DFT results

wurtzite ZnO containing 8.33 at.% cadmium relative to total cations (film orientation (0001), +2% biaxial strain, Zn44Cd4O48 simulation cell, one quasi-random structure) was studied in DFT-LDA (remark: not checked against measurements), where its longitudinal wave velocity along the c axis at constant electric displacement equals 5.95 km s⁻¹.
wurtzite GaN containing 16.7 at.% iron relative to total cations (fully relaxed, single Ga40Fe8N48 SQS) was studied in r2SCAN+rVV10 (remark: not checked against measurements; an electronic state is unsure), where its longitudinal wave velocity along the c axis at constant electric displacement equals 7.98 km s⁻¹.
Within DFT-LDA, wz-Al0.67Sc0.33N alloyed with As at an anion fraction of 8.33% (fully relaxed, single Al32Sc16N44As4 SQS) is found to have a longitudinal wave velocity along the c axis at constant electric displacement of 8.53 km s⁻¹.
Within r²SCAN, wurtzite-type Al0.67Sc0.33N with magnesium substituted on 2.08% and silicon on 2.08% of the cation sites (fully relaxed, single Al30Sc16SiMgN48 SQS) is found to have a longitudinal wave velocity along the c axis at constant electric displacement of 8.84 km s⁻¹.
Within DFT-LDA, wurtzite-type GaN with strontium substituted on 8.33% and tin on 8.33% of the cation sites (fully relaxed, single Ga40Sr4Sn4N48 SQS) (remark: not checked against measurements) is found to have a longitudinal wave velocity along the c axis at constant electric displacement of 7.23 km s⁻¹.
wurtzite ZnS with Ca on 8.33% of the cation sites (stress-free, one quasi-random Zn44Ca4S48 cell) was studied in HSE (remark: not checked against measurements), where its longitudinal wave velocity along the c axis at constant electric displacement equals 5.45 km s⁻¹.
Within r²SCAN, wurtzite ZnS containing 4.17 at.% calcium relative to total cations (fully relaxed, single Zn46Ca2S48 SQS) (remark: not checked against measurements) is found to have a longitudinal wave velocity along the c axis at constant electric displacement of 5.81 km s⁻¹.